amorphous In-Ga oxide (In:Ga = 3:1), Ga atom (bonded to 5 O at 1.86 to 2.04 Å), defect-free, quenched sample 5 by r2SCAN with semicore states (remark: such values missed their lab check; a learned potential made the glass) => NQCC C_Q for Ga-71 7.9 MHz
bare Ir(111), band of the Ir-C stretch of CH3 bonded to Ir (one mode per cell) at the reacting site before the step Me* + H* → CH4 (earlier: CH4 dissociates at a bond to H), 1.0 nm² cell by rev-vdW-DF2 (remark: such values missed their lab check in r2SCAN+rVV10) => wave number (harmonic) 490 cm⁻¹
Si(001) 2×1 surface without co-adsorbates, reaction SiCl2* → SiCl* + Cl* (decomposition of an adsorbed fragment; the group's Cl moves to a surface Si atom that is bonded to its site) bridging neighbouring atoms of two dimers in one row (Si and Si), 2.36 nm² cell by transition-state theory on RPBE//r2SCAN+rVV10 (remark: r2SCAN+rVV10 missed its lab check on barriers; a state with two lone dangling bonds may have a lower, spin-polarized form) => log10[k(400 °C)/s⁻¹] 10.3, log10[k(600 °C)/s⁻¹] 10.8, log10[k(800 °C)/s⁻¹] 11.1, log10[k(1000 °C)/s⁻¹] 11.4
OH-terminated α-cristobalite SiO2(101) with 4.9 single Si-OH groups per nm², band of the skeletal bend at CH bonded to two C and O (mixed with the skeletal bend at Al bonded to C and three O; rock of CH3 bonded to C; one mode per cell) at the reacting site after the step O-SiMe3* + AlMe2(OiPr) → O-AlMe(OiPr)* + SiMe4 (earlier: SiMe3(NMe2) binds at O-H and loses NMe2 as HNMe2), 1.6 nm² cell by GGA-PBEsol (remark: not checked against measurements; the product may have lower forms; rough, from few k-points) => integrated IR absorption intensity per cell, summed over both in-plane polarisations 5.4 km/mol
amorphous Ga-Zn oxide (Ga:Zn = 1:5), Zn atom (bonded to 4 O and 1 H; to 4 O without the defect; 1.78 Å from the defect) at interstitial H (charge -1; as H on metal; nearest metals Zn at 1.7 Å, Zn at 1.8 Å, Zn at 2.8 Å, Zn at 3.3 Å and Zn at 3.4 Å) by r²SCAN (remark: not checked against measurements; a learned potential made the glass; usually not the lowest form at this charge; without the cell's charged background, about 0.2 eV higher per unit of positive charge; with the core hole its sign may differ) => initial-state Zn 1s core-level shift (CLS) from the mean Zn binding energy in the defect-free film -0.02 eV, Zn 1s BE shift (initial state only, same atom, defective minus pristine) -0.19 eV
alpha-alumina, Si_Al–Ga_Al complex, charge 0, spin 1/2, about C3 symmetry, nucleus: O with 4 Al at 1.82 to 2.02 Å, 4.17 Å from the atom with the most spin, mean of 3 alike by DD-PBE0 on HSE06 geometries (remark: this charge is never the stable one; the sign means little, as η is near 1) => eQV_zz/h at the ¹⁷O nucleus 2.19 MHz
the gas-phase dissociative electron attachment e⁻ + MoEtCl4 → MoEtCl3⁻ + Cl by CCSD(T)//ωB97X-D3(BJ) (remark: not checked against measurements; a large triples correction) => thermochemical threshold at 0 K -0.14 eV
(111)-oriented rhodium with a clean surface, etch step CCl4(g) → CCl3 (on 2 Rh) + Cl (on 3 Rh), where the CCl3 is held only through its Cl, with no bond from its C to the surface (CCl4 breaking its C-Cl bond), 0.99 nm² cell by r2SCAN+rVV10 (remark: r2SCAN+rVV10's magnetism here may be an artefact) => interatomic Cl-C distance in the activated complex (bond cleaved by the reaction) 2.20 Å, lower limit of the imaginary vibrational frequency at the transition state 190 cm⁻¹
oxygen interstitial (O_i) in the vicinity of the interface between HfO2/SiO2 and Si0.5Ge0.5(001) coherently strained to silicon, 0.1 Å into the amorphous SiO2 from interface 1, the upper (001) face of Si0.5Ge0.5 against SiO2, bonded to 2 Si at charge 0, bonded to 2 Si at charge -2 by HISS (remark: one site in one model; shallow levels aren't counted; the defect moves or rebonds away from this site) => thermodynamically stable charge state for all Fermi levels in the Si0.5Ge0.5 gap 0.00 e
amorphous phase of Al3O3N, one Ne atom by transition-state theory on PBE0-D3(BJ) on r2SCAN+rVV10 geometries (remark: not checked against measurements; a learned potential made the glass; uncertain by an order of magnitude or more; a real film may be far more permeable; in some cells the top is approximate, as no saddle converged, or what the saddle joins is unconfirmed, or the barrier is only a lower bound for its path) => base-10 logarithm of the dilute-gas permeability P in mol/(m s Pa) at 25 °C, median across 5 cells -66.6, base-10 logarithm of the dilute-gas permeability P in mol/(m s Pa) at 200 °C, median across 5 cells -47.1, base-10 logarithm of the dilute-gas permeability P in mol/(m s Pa) at 400 °C, median across 5 cells -37.2
interstitial O near the interface of Al2O3 on Ga-terminated GaAs(001), 0.7 Å into the GaAs from interface 2, the lower cation-terminated (001) face of GaAs against Al2O3, bonded to 4 Al at charge 0, bonded to 2 Al at charge -2, Fermi level at the VBM of GaAs, against O2 molecules by HSE (remark: one site in one model; its depth differs with its charge; not checked against measurements) => E_form(q = -2) -0.01 eV
an extra Na atom in amorphous HfSiO4, Fermi level at mid-gap by r²SCAN (remark: not checked against measurements; a learned potential made the glass) => lowest-energy charge state 1 e
P-site vacancy with F added, near the interface of Al2O3 on InP(001) terminated by In, 2.0 Å into the InP from interface 1, the upper cation-terminated (001) face of InP against Al2O3 by HSE (remark: one site in one model) => spin-only total magnetic moment of the supercell, charge state +2 0.00 μ_B, minimum bond length at the F atom (F–In bond), charge state +2 2.211 Å, intrinsic atomic orbital (IAO) partial charge of F in charge state +2 -0.56 e
monoclinic HfO2 in P21/c, Si on Hf's site next to a vacancy of O, on the O site with 3 Hf neighbours at a mean 2.08 Å, net spin 0 μB at charge 0 and 1 μB at charge -1 by DD-r2SCAN (remark: one vibration describes it poorly; such values missed their lab check) => Huang–Rhys factor S for relaxation in charge state 0 from the geometry of charge state -1 23, effective harmonic phonon energy of the q = 0 potential energy curve in the 0/-1 configuration coordinate diagram 50 meV, Huang–Rhys factor S for relaxation in charge state -1 from the geometry of charge state 0 55, effective harmonic phonon energy of the q = -1 potential energy curve in the 0/-1 configuration coordinate diagram 26 meV
clean Ge(001)-2×1, band of the bend of GeH bonded to three Ge (2 modes per cell) at the reacting site after the step AsH3(g) → AsH2* + H* (at the two atoms of one dimer (bare Ge and bare Ge)), 2.6 nm² cell by r2SCAN+rVV10 (remark: the product may have lower forms) => harmonic band position averaged over modes with intensities as weights 548 cm⁻¹, vibrational wavenumber in the harmonic approximation with hydrogen exchanged for deuterium 392 cm⁻¹
ditungsten nitride (W2N) in No. 141, freestanding 0.39 nm thick membrane with (001) surface orientation, made, 6 atomic layers, both faces W-terminated and cut 0.14 Å above the next N layer, 300 K, current along the less conductive in-plane <100> axis by PBEsol on rescaled r2SCAN geometries (remark: not checked against measurements) => Sharvin conductance per width GSh/W at a Fermi-level offset of -0.2 eV 1.68 G₀/nm, Sharvin conductance per width GSh/W at a Fermi-level offset of -0.1 eV 1.25 G₀/nm, Sharvin conductance per width GSh/W at a Fermi-level offset of +0.1 eV 2.84 G₀/nm, Sharvin conductance per width GSh/W at a Fermi-level offset of +0.2 eV 2.93 G₀/nm
Ge–Sn oxidation reaction between HO2⁻ and the GeF3–SnH3 molecular cluster model of GeSn in aqueous solution, 3 further explicit waters, etchant at 1 mol/L, multistep oxidation by ωB97M-V/C-PCM//B3LYP-D4 (remark: this method missed its lab check; no saddle was found, so a constrained structure stands in for it; in ωB97M-V/SMD it lies below a neighboring minimum, so is no barrier from that side) => free energy of the Ge–O bond-forming transition state TS1 relative to the isolated reactants at 25 °C 72.7 kJ mol⁻¹
amorphous In-Ga-O with In:Ga = 2:1, O atom (bonded to 3 In and 1 Ga; 2.08 Å from the defect) at an O vacancy holding two H (charge +2; as one H on metal and a hydroxyl; the missing O was bonded to 1 In and 2 Ga; nearest metals Ga at 2.0 Å, Ga at 2.1 Å, In at 2.4 Å, In at 3.0 Å and Ga at 3.7 Å) by LAK on r2SCAN geometries (remark: such values missed their lab check; a learned potential made the glass) => nuclear quadrupole coupling constant C_Q of ¹⁷O -2.22 MHz
e⁻ + PdF(acetylacetonate) → PdF + rearranged acetylacetonate⁺ + 2 e⁻ in the gas phase, acac: acetylacetonato by r2SCAN-D4//ωB97X-D3(BJ) (remark: not checked against measurements) => thermochemical threshold at 0 K 11.62 eV
HfSiO4 on (001) silicon, O atom (bonded to 2 Si at 1.60 to 1.68 Å with an angle of 137°; 1.6 Å from the defect's centre; 0.2 Å into the Si from the interface) at a Si dangling bond (backed by two Si and one O) (charge +1; 1.1 Å into the Si from the interface) in a stack by PBEsol ΔSCF on HSE06 geometries (remark: atoms' shifts narrowly missed their lab check; one small model of the interface) => O 1s chemical shift relative to the same atom in the absence of the defect 0.28 eV, initial-state component of the O 1s CLS vs. the same atom in the defect-free cell 0.53 eV, ΔEB^final(O 1s), screening term only, vs. the same atom without the defect -0.25 eV
HfS2 in space group P-3m1 doped to 3.1×10²⁰ cm⁻³ with As on the S sublattice (1.04% of sites), bulk layered crystal, periodic array of neutral dopants, at the undoped r2SCAN+rVV10 lattice, no spin-orbit coupling by TASK on r2SCAN+rVV10 geometries (remark: not checked against measurements) => VBM shift upon doping, with host-core alignment 0.024 eV, unfolded weight at the valence band edge Ev 63 %, As share of the VB edge 9.1 %, valence band edge spin splitting (minority minus majority) -0.162 eV, change in CBM energy due to doping, with the host atom cores as reference 0.007 eV, spectral weight PKm(k) of the conduction band edge state 100 %
amorphous In-Ga-O with In:Ga = 1:1, O atom (bonded to 3 In and 1 Ga; 2.43 Å from the defect) at interstitial H (charge +1; as a hydroxyl; nearest metals In at 2.4 Å, Ga at 2.4 Å, Ga at 2.5 Å, In at 2.6 Å and In at 3.8 Å) by HSE06 on r2SCAN geometries (remark: such values missed their lab check; a learned potential made the glass) => nuclear quadrupole coupling constant C_Q of ¹⁷O 3.43 MHz
interstitial oxygen near the interface of SiO2 on Si3N4, 1.5 Å into the amorphous Si3N4 from interface 2, bonded to 3 Si at charge +2, bonded to 2 Si at charge -2, Fermi level at the VBM of amorphous Si3N4, against O2 molecules by r²SCAN (remark: one site in one model; the defect moves or rebonds away from this site; its depth differs with its charge; not checked against measurements) => E_form(q = -1) 1.17 eV, E_form(q = -2) 2.39 eV
Cl on O's site in amorphous In-Zn oxide (In:Zn = 1:2), charge +1, as a chloride ion, with Cl bonded to Zn at 2.33 Å, Zn at 2.59 Å, In at 2.72 Å by r²SCAN (remark: a learned potential made the glass) => highest harmonic wavenumber of the defect with the host atoms frozen 263 cm⁻¹, net Bader charge of that chlorine atom -0.68 e